DFT results

According to WC, aluminium arsenide has a mh* (harmonic average over directions) of 0.231 m₀. At the DFT (PBEsol) level, FeSi-type cobalt monosilicide shows an average volume per atom of 10.5 Å^3/atom.